crystal	symmetry	case	theory	remark	result
BaIn4Ga3	P4/mmm	Sr_{Ba} defect, 1 in 4	r2SCAN	-	D(E) averaged from about 0.4 eV below to about 0.4 eV above EF 0.311 states/eV per atom
Ca2VO3	Immm	neutral O vacancy (site 1 of 2), 36-atom cell	HSE06	-	calculated widest band gap in the vicinity of the Fermi level 2.835 eV; calculated E_gap (HOMO-LUMO) 2.835 eV; cell spin magnetic moment 0.000 μB; highest spin moment of any atom 2.480 μB
CeN	Fm-3m	neutral Li_{i} defect, 32-atom cell	PBEsol	-	largest displacement of a host atom 0.211 Å
Ca2Ag6Zn	P-3m1	Cu_{Ag} defect, 1 in 18	HSE06	doubtful: it includes the strain energy of another functional's geometry	substitutional energy 0.25 eV
La3Co2Ni4	C2/m	-	PBEsol	without LO-TO splitting	highest-frequency Γ mode without LO–TO splitting 283 cm^-1
Co3NiO8	R-3m	neutral Ni-on-Co antisite, 24-atom cell, from the pure elements	HSE06	doubtful: it includes the strain energy of another functional's geometry	formation energy 0.53 eV
TaNiGa	-	slab cut parallel to the (110) plane, about 12 Å thick	PBEsol	-	lattice parameter a 4.029 Å; unit-cell parameter b 10.19 Å; nearest-neighbor distance averaged over all atoms 2.475 Å; thickness d from the bottommost to the topmost atom 10.49 Å
Sr3PtIn3Sn2	P31m	neutral Sn_{In} defect, 27-atom cell, from the pure elements	PBEsol	doubtful	formation energy -0.10 eV
Rh2NiAl3	P4/mmm	-	PBEsol	-	D(E) averaged from about 0.2 eV below to about 0.2 eV above EF 0.421 states/eV per atom
SO3	P21/c	Se substituting for S, 1 in 8	HSE06+D3(BJ)	-	calculated widest band gap in the vicinity of the Fermi level 5.540 eV; calculated E_gap (HOMO-LUMO) 5.540 eV
Mo2CoB2(100) surface	Immm	6.3 Å film	r²SCAN+rVV10	-	electron work function 4.58 eV
Th2S2SeH2	-	Te_{Se} defect in a sheet, 1 in 4	r2SCAN	-	valence band maximum below the vacuum level 7.41 eV
MoRu5	P-6m2	-	r²SCAN+SOC	-	D(E) averaged from about 0.4 eV below to about 0.4 eV above EF 0.893 states/eV per atom
Fe5W3B8	C2	-	MACE-MPA-0 (machine-learned potential)	-	bulk modulus B 261 GPa
Mo4Se7S	R3m	two-dimensional (2D) nanosheet, 1 layer	HSEsol	doubtful	valence band maximum below the vacuum level 5.72 eV
Ti3V2C5(010) surface	C2/m	6.3 Å film	v2-sregTM	-	D(E) averaged from about 0.2 eV below to about 0.2 eV above EF 0.305 states/eV per atom
LaYCu2Si2(11-20) surface	P-3m1	6.2 Å film	r²SCAN+D3(BJ)-ATM	doubtful: the cells may differ in a second way, such as a distortion that only some of them made, so their differences needn't come from the stated change	D(E) averaged from about 0.2 eV below to about 0.2 eV above EF 0.740 states/eV per atom
Ni2Mo3O8	P63mc	Ga substituting for Ni (4-fold site), 1 in 4	LDA+U	doubtful: the moment doesn't fit the electron count, so bands are partly filled on this k-mesh	cell spin magnetic moment 6.384 μB; highest spin moment of any atom 1.664 μB
Nb2WReSe8	Pmm2	-	r²SCAN+rVV10	doubtful	D(E) averaged from about 0.4 eV below to about 0.4 eV above EF 0.373 states/eV per atom; spin polarisation near the Fermi level -23.37 %
SrAu5Zn	I-4m2	-	r2SCAN	-	formation energy per atom -0.45 eV/atom
AgCu2	I4/mmm	-	MACE-MPA-0 (machine-learned potential)	-	volume per atom 14.1 Å³ per atom
Ti6WIr5(010) surface	Cmmm	12.9 Å film	r2SCAN	-	D(E) averaged from about 0.2 eV below to about 0.2 eV above EF 0.580 states/eV per atom
Pb3SSe2	P-1	As substituting for Se (site 1 of 2), 1 in 8	r2SCAN	-	lattice parameter a 4.289 Å; unit-cell parameter b 7.436 Å; lattice parameter c 11.42 Å; average nearest-neighbor distance at the 6-coordinate dopant site 2.973 Å; relative change in volume per atom -1.324 %
MoMnFeGa	F-43m	-	LDA	-	D(E) averaged from about 0.4 eV below to about 0.4 eV above EF 0.644 states/eV per atom
RuCl2Br	Cc	neutral V_{Cl} defect (site 1 of 2), 32-atom cell, from the pure elements	MACE-MPA-0 (machine-learned potential)	doubtful: it includes the strain energy of another functional's geometry	formation energy 2.20 eV
TiVO4(100) surface	Pmma	7.6 Å film	r2SCAN	-	nearest-neighbor distance averaged over all atoms 1.814 Å; slab thickness between the outermost nuclei 6.326 Å; minimum distance between any two atoms 1.648 Å
NbPt	-	slab cut parallel to the (100) plane, about 9 Å thick, with Ta for the outermost Nb	HSE06	-	calculated E_gap 0.00 eV
Fe2Ge(110) surface	I4/mmm	10.8 Å film	HSE06	-	calculated E_gap 0.00 eV
CoPd3	I4/mmm	Pt_{Pd} defect (site 2 of 2), 1 in 24	r2SCAN	doubtful: the cells may differ in a second way, such as a distortion that only some of them made, so their differences needn't come from the stated change	lattice parameter a 3.884 Å; lattice parameter c 7.560 Å; average nearest-neighbor distance at the 12-coordinate dopant site 2.717 Å; relative change in volume per atom 0.373 %
Co2Pt	-	slab cut parallel to the (001) plane, about 11 Å thick, with Rh for the outermost Co	WC	-	electron work function 5.16 eV
HfTaSi	P4/mbm	-	MACE-MPA-0 (machine-learned potential)	-	bulk modulus B 176 GPa
Bi2Sb2STe5	Cm	-	r²SCAN+D3(BJ)	-	mean interlayer distance 10.32 Å